First-principles data

## Si4VW [C2/m], ε_[010] = +3%, uniaxial
DFT-r2SCAN results
V/N: 13.2 Å³ per atom